Crystal, Case, Theory, Remark, Result
surface reaction CO(ads) → C(ads) + O(ads) on Rh(211) with CO preadsorbed at a coverage of 9.4 nm⁻², in-plane cell area 1.07 nm², optB88-vdW//rev-vdW-DF2, not checked against measurements, ΔE_rxn (species adsorbed separately) 1.16 eV
α-cristobalite SiO₂(101) surface with 4.9 single silanol groups/nm², "reaction O-Y(C5H5)2* + H2O → O-Y(C5H5)(OH)* + CpH (co-reactant's ligand exchange; following O-H* + YCp3 → O-Y(C5H5)2* + CpH; the grafted Y is bonded to one O and one OH of the surface), in-plane supercell area of 1.63 nm²", HSE06-D3(BJ)//r2SCAN+rVV10 with a ωB97M-V cluster correction, not checked against measurements, "reaction energy with reactants and products at infinite separation 0.84 eV; energy of reaction with all products still adsorbed, relative to the isolated reactants -0.23 eV; E_des of the gas-phase product 1.07 eV"
reaction SiH3CH3* → CH3* + SiH3* on Si-terminated NbSi2(10-12) precovered with 7.8 CH3 per nm², in-plane cell area 1.53 nm², rev-vdW-DF2, "not checked against measurements; the surface itself rearranges; the layer rearranges into a higher form than its reference, and a lower one may exist; may include a further rebuilding of the surface", ΔE_rxn (species adsorbed separately) 0.41 eV
cyclo[CH₂CH₂CH₂CH₂CH](ads) → cyclo[CH₂CH₂CH₂CHCH](ads) + H(ads) on Al-terminated ZrAl₃(110) (D0_23 structure), -, r2SCAN+rVV10//rev-vdW-DF2, not checked against measurements, ΔE_rxn (species adsorbed separately) 0.05 eV
unterminated a-Al₂O₃ slab, "etch step *OH + *OH → *O + H2O(g) (H2O forming from OH and a neighbouring OH; once the site has reacted with 2 HCl), reactive O starting with H, Al, Al, Al neighbours at 0.97, 1.85, 1.88, 2.40 Å, losing its 0.97 Å bond, 1.11 nm² simulation cell", RPBE//r2SCAN+rVV10, not checked against measurements; one patch of a glass that a learned potential made; the initial surface may have a lower form, "reaction energy for infinitely separated products 2.03 eV; reaction energy to the adsorbed final state, before desorption 1.17 eV"
the reaction CH3N(CH)CH* → CH3NCH* + CH* on Pt(111), -, r2SCAN+rVV10//rev-vdW-DF2, not checked against measurements, ΔE_rxn (species adsorbed separately) -0.59 eV
the reaction CH3CH2CH2CH* → CH3CH2CH2C* + H* on Mo/Si-terminated tetragonal MoSi2(110), -, RPBE//rev-vdW-DF2, not checked against measurements, ΔE_rxn (species adsorbed separately) -0.24 eV
fragmentation of adsorbed Al(CH₃CH(CH₂)CH₃)3 into surface-bound Al(CH₃CH(CH₂)CH₃)2 and CH₃CH(CH₂)CH₃ species on the (110) face of RuAl terminated by aluminum and ruthenium, -, rev-vdW-DF2, this method puts whole depositions too far uphill, ΔE_rxn (species adsorbed separately) -0.38 eV
reaction MoO2(acac)2* → MoO2(acac)* + acac* on Mo(111), acac: acetylacetonate, optB88-vdW//rev-vdW-DF2, this method puts whole depositions too far uphill, ΔE_rxn (species adsorbed separately) -1.16 eV
GeSe₂ glass, "reaction Ge-Se + HCl → Ge-Cl + H-Se of one molecule with one Ge-Se bond, minimum over the sampled bonds of this type", r2SCAN on r2SCAN+rVV10 geometries, the same calculation in r2SCAN+rVV10 missed its lab check on reaction energies; a learned potential made the glass, product-state energy with the free molecule plus empty glass as the zero of energy (negative = more stable) -0.09 eV
clean (101̄0) facet of AlN, "etch step SF4(g) → 2 F (each on 1 Al) + SF2 (on 1 N), with the surface's Al-N formed, and Al-N parted (SF4 breaking its S-F bond), simulation cell of 0.93 nm²", HSE06-D3(BJ)//r2SCAN+rVV10, not checked against measurements; crowded by its periodic images, E(product) − E(separated reactants) -5.94 eV
"TiSi₂(131) surface step C₂H₅(ad) → CH₃CH(ad) + H(ad) (Strukturbericht C54, Si/Ti-terminated, cell edges a < b < c)", -, r2SCAN+rVV10//rev-vdW-DF2, not checked against measurements, ΔE_rxn (species adsorbed separately) -0.05 eV
bare Ni(111), "etch step Cl2(g) → 2 Cl (each on 3 Ni) (Cl2 breaking its Cl-Cl bond), 0.83 nm² cell", r2SCAN+rVV10, not checked against measurements, E(product) − E(separated reactants) -5.24 eV
*CHOH → *HCO + *H over Ir(100), -, r2SCAN+rVV10//rev-vdW-DF2, not checked against measurements, ΔE_rxn (species adsorbed separately) -0.69 eV
the reaction NiCl2* → NiCl* + Cl* on Ni/Si-terminated NiSi(111) precovered with 6.9 Cl per nm², 1.16 nm² cell, rev-vdW-DF2, "this method puts whole depositions too far uphill; the layer rearranges into a higher form than its reference, and a lower one may exist", ΔE_rxn (species adsorbed separately) -0.46 eV
sp²-hybridized amorphous BN, "reaction B-N + HBr → B-Br + H-N of one molecule with one B-N bond, one 1.48 Å bond screened for low product energy, nearest neighbours 3 N for the attacked B and 3 B for the leaving N, whose remaining bonds lie 102° and 143° from this one", r2SCAN+rVV10, this method missed its lab check on reaction energies; the glass is a bond-switching model; other bonds change too; the molecule splits at another bond first, product-state energy with the free molecule plus empty glass as the zero of energy (negative = more stable) -2.03 eV
fluorosilicate glass (SiOF) with 7% F (modelled as Si36F8O68), "reaction Si-O + HBr → Si-Br + H-O of one molecule with one Si-O bond, at one 1.62 Å bond picked as typical, with the attacked Si bonded to 4 O, and the leaving O to 2 Si at an angle of 142° to the bond", rev-vdW-DF2 on r2SCAN+rVV10 geometries, the same calculation in r2SCAN+rVV10 missed its lab check on reaction energies; the glass is a bond-switching model, product-state energy with the free molecule plus empty glass as the zero of energy (negative = more stable) 1.18 eV
Si₃₀C₁₀O₅₅H₃₀ model of organosilicate glass (SiCOH) with a methyl-to-silicon ratio of 1:3, "reaction Si-CH3 + HBr → Si-Br + CH4 of one molecule with one Si-CH3 bond, attack at the Si of one SiO3C1 unit, 1.83 Å bond taken as typical, leaving C attached to 3 H and 1 Si at 110°, 110° and 112° to this bond", r2SCAN+rVV10, this method missed its lab check on reaction energies; the glass is a bond-switching model, "reaction energy ΔE (from the isolated molecule and bare glass, byproduct released as gas, negative if favorable) -0.93 eV"
rebonded SB step model of otherwise clean Si(001)-(2 × 1), "reaction GeH3* → GeH2* + H* (decomposition of an adsorbed fragment; the group's H moves to a surface Si atom that is two bonds from its site, and its Ge atom bonds to a surface Si atom that is bonded to its site) at two neighbouring rebonded atoms at a step's foot (Si-GeH3 and Si-H), A = 4.73 nm² per surface cell", HSE06-D3(BJ)//r2SCAN+rVV10, "not checked against measurements; a bare dimer is flat rather than buckled in some state; its electronic state is in doubt; the steps were kept buckled, though a level form with spins is lower in some methods", reaction energy (ΔE_rxn) -0.83 eV
reaction Hf(NH2)Cp2* → HfCp2(NH)* + H* on Hf/N-terminated HfN(100), -, r2SCAN+rVV10//rev-vdW-DF2, "this method puts whole depositions too far uphill; an adsorbate's ring lies on the surface, and has nearly left its metal", ΔE_rxn (species adsorbed separately) -0.64 eV
CaMgSi₂O₆ glass, "reaction Ca-O + NH3 → Ca-NH2 + H-O of one molecule with one Ca-O bond, site-averaged over 3 representative bonds", rev-vdW-DF2 on r2SCAN+rVV10 geometries, the same calculation in r2SCAN+rVV10 missed its lab check on reaction energies; a learned potential made the glass; the search is unsure in glasses with a metal; many such bonds gave no path; at some sites the attacked bond doesn't fully break; at some sites it includes a lasting rearrangement of the glass, product-state energy with the free molecule plus empty glass as the zero of energy (negative = more stable) 1.66 eV
reaction SiH₂Cl₂* → SiH₂Cl* + Cl* on Si-terminated Mo₃Si(110) precovered with 3.7 N(CH₃)₂ per nm², in-plane cell area 1.35 nm², RPBE//rev-vdW-DF2, "not checked against measurements; the layer rearranges into a higher form than its reference, and a lower one may exist; the search may have missed a lower arrangement of the layer", ΔE_rxn (species adsorbed separately) 0.53 eV
amorphous SiOCN with 11 at.% H (Si₄₀O₄₀N₁₈C₁₀H₁₄ model), "reaction Si-O + HBr → Si-Br + H-O of one molecule with one Si-O bond, attack on one representative Si center with 2 O, 1 N and 1 C neighbors, breaking its 1.61 Å bond to the O that bridges 2 Si at 152°", rev-vdW-DF2 on r2SCAN+rVV10 geometries, the same calculation in r2SCAN+rVV10 missed its lab check on reaction energies; the glass is a bond-switching model; the attacked bond doesn't fully break, product-state energy with the free molecule plus empty glass as the zero of energy (negative = more stable) 1.41 eV
dissociation of adsorbed SiH₃Cl into SiH₃* and Cl* on the Co/Si-terminated (100) surface of CoSi at a Cp precoverage of 1.9 nm⁻², in-plane cell area 1.56 nm², optB88-vdW//rev-vdW-DF2, not checked against measurements; it may split as it lands, ΔE_rxn (species adsorbed separately) -0.04 eV
the reaction HCOOH* → HCO* + OH* on Ru(0001) precovered with 2.9 tmm per nm², "1.02 nm² cell, tmm: trimethylenemethane", r2SCAN+rVV10//rev-vdW-DF2, not checked against measurements; an adsorbed state may be short-lived, ΔE_rxn (species adsorbed separately) -0.27 eV
β-Ga₂O₃(010) slab with a fluorinated surface holding 11.6 F per nm², "ligand transfer F* + AlCl(CH3)2 → CH3* + AlFCl(CH3), which hands CH3 to a top Ga atom (originally bonded to 3 F and 2 O; already with 1 CH3 in place of as many F), surface area of 1.37 nm² per cell", rev-vdW-DF2//r2SCAN+rVV10, "not checked against measurements; the ligand ends on another atom; the surface is metastable, as it has a lower form", ΔE from the most strongly bound state found to the isolated products 1.74 eV
cleavage of SiH₂Cl₂* into SiHCl₂* and H* on CsCl-structured RuSi(110) with Ru/Si termination and 7.2 preadsorbed Cl per nm², in-plane cell area 0.97 nm², optB88-vdW//rev-vdW-DF2, "not checked against measurements; the layer rearranges into a higher form than its reference, and a lower one may exist; an adsorbed state may be short-lived", ΔE_rxn (species adsorbed separately) -0.01 eV
Hf₂Si₂O₅N₂ glass, "reaction Hf-O + HBr → Hf-Br + H-O of one molecule with one Hf-O bond, single representative site, d(Hf–O) = 2.09 Å, attacked Hf coordination: 5 O + 2 N, leaving O coordination: 3 Hf, ∠Hf–O–Hf = 99° and 132° to the breaking bond", r2SCAN+rVV10, this method missed its lab check on reaction energies; a learned potential made the glass; other bonds change too; the search is unsure in glasses with a metal; the molecule splits at another bond first; the attacked bond doesn't fully break, product-state energy with the free molecule plus empty glass as the zero of energy (negative = more stable) 1.75 eV
a-Si₃N₄ surface model with 4.3 NH₂ sites and 4.3 NH sites per nm², "etch step (*N)2(*NH)Si(NH2) + HF(g) + H2O(g) → (*N)(*NH)SiF(NH2) + *NH + H2O(g) (HF breaking the Si-N back bond (to *N), with H2O as the proton's relay), reaction site: Si, initial bonds to N: 1.71, 1.71, 1.81 and 1.85 Å, bond broken: 1.81 Å, cell area: 1.16 nm²", r2SCAN+rVV10, "not checked against measurements; its edge-sharing tetrahedra may be unusually reactive; one patch of a glass that a learned potential made; one site of one small amorphous model; the surface is metastable, as it has a lower form", "ΔE_rxn with reactants and products at infinite separation -1.22 eV; reaction energy ΔEr (free reactants to adsorbed products, desorption excluded) -1.81 eV"
reaction Al(acac)(CH3)2* → Al(acac)(CH3)* + CH3* on Al/Cu-terminated θ-CuAl2(101), acac: acetylacetonate, rev-vdW-DF2, this method puts whole depositions too far uphill, ΔE_rxn (species adsorbed separately) -0.46 eV
reaction MoHCp2* → MoCp2* + H* on Si-terminated Mo5Si3(110), -, r2SCAN+rVV10//rev-vdW-DF2, this method puts whole depositions too far uphill, ΔE_rxn (species adsorbed separately) -0.57 eV
In₂O₃ glass, "reaction In-O + HCl → In-Cl + H-O of one molecule with one In-O bond, one representative bond of length 2.24 Å between the attacked In (bound to 6 O) and the departing O (bound to 4 In, at 90°, 110° and 167° to the bond)", rev-vdW-DF2 on r2SCAN+rVV10 geometries, the same calculation in r2SCAN+rVV10 missed its lab check on reaction energies; a learned potential made the glass; other bonds change too; the search is unsure in glasses with a metal; the molecule falls apart with no barrier; includes a lasting rearrangement of the glass, product-state energy with the free molecule plus empty glass as the zero of energy (negative = more stable) 1.86 eV